Computed values

DD-r2SCANH with spin-orbit coupling run on ThRhSb (F-43m) finished: excess of the least direct gap over the band gap by DD-r2SCANH = 0.39 eV
r2SCAN meta-GGA run on Zr4CoCu3 (P4/mmm) finished: volume = 17.1 Å³ per atom
DFT (PBEsol) run on HfTiAl (P63/mmc) finished: energy of formation = -0.23 eV per atom
r2SCAN meta-GGA run on Ti3N2 (R-3c) finished: adsorption energy of H by r2SCAN = -1.20 eV
the study of doping limits (r2SCAN, against HSE06's band edges) run on Sr3Ga2O6 (I4/mmm) finished: n-type doping limit below the conduction-band bottom = -0.07 eV, p-type doping limit above the valence-band top = 0.83 eV
r2SCAN+rVV10 run on CaRhBi2 (Cmcm), neutral Bi vacancy, Bi-rich finished: defect formation energy = 1.10 eV
r2SCAN+rVV10 run on SnC6P2H18Cl4 (P21/c) finished: bulk modulus = 11 GPa
r2SCAN+rVV10 run on Cu2HgSiTe2Se2 (C2) finished: energy of formation = -0.22 eV per atom